ZrNiAs (P63/mmc) by DFT-PBEsol → minimum optical phonon frequency ω_min at the Γ point (imaginary modes negative) 70.82 cm^-1